Task: estimate the r2SCAN result for CdGe₄Ir₄Na (P4/mmm).
Answer: net magnetic moment μ 0.00 μB/atom

Task: estimate the r2SCAN+rVV10 result for CsGe₂InTe₆ (P1).
Answer: net magnetic moment μ 0.00 μB/atom

Task: estimate the LDA result for RuNb3S6 (P6322).
Answer: net magnetic moment μ 0.00 μB/atom

Task: estimate the r2SCAN result for HfZr2Bi3 (Cmcm).
Answer: net magnetic moment μ 0.00 μB/atom

Q: What does r2SCAN give for BaCo₄O₁₂Ra₃ (Pmm2) (remark: the magnetic order is undecided)?
A: The net magnetic moment μ is 0.20 μB/atom.

Task: estimate the r2SCAN result for BRh₄Ru₂Ti₂ (Imm2).
Answer: net magnetic moment μ 0.00 μB/atom

Task: estimate the r2SCAN result for GdB₁₂ (gadolinium dodecaboride) (Fm3̄m).
Answer: net magnetic moment μ 0.00 μB/atom

Task: estimate the r2SCAN result for Ba4Sr2Bi2O11 (P1).
Answer: net magnetic moment μ 0.00 μB/atom

Task: estimate the r2SCAN result for Fe₂SbZr (Fm3̄m).
Answer: net magnetic moment μ 0.00 μB/atom

Q: What does r2SCAN+rVV10 give for CdF₄Tl₂ (P3̄m1)?
A: The net magnetic moment μ is 0.00 μB/atom.

Q: What does optB86b-vdW give for CaF₅Tl (P4/mmm)?
A: The net magnetic moment μ is 0.00 μB/atom.

Task: estimate the PBE result for C1b AuMnSb.
Answer: net magnetic moment μ 0.00 μB/atom

Q: What does r2SCAN give for VCo3 (P63/mmc)?
A: The net magnetic moment μ is 0.47 μB/atom.

Q: What does PBE give for Ba₂O₆Xe (P3̄m1)?
A: The net magnetic moment μ is 0.00 μB/atom.

Task: estimate the r2SCAN+rVV10 result for H₂O (water) (I4₁/amd).
Answer: net magnetic moment μ 0.00 μB/atom

Task: estimate the PBE result for CuTiF₆ (copper(II) hexafluorotitanate) (P1̄).
Answer: net magnetic moment μ 0.00 μB/atom